Simulation summary

| crystal | symmetry | case | theory | highest spin magnetic moment among all atomic sites [μ_B] |
|---|---|---|---|---|
| rhombohedral Cd1 Ir1 O6 Sr3 | R-3c | +1.6% biaxial strain in the (0001) plane | HSEsol | 0.465 |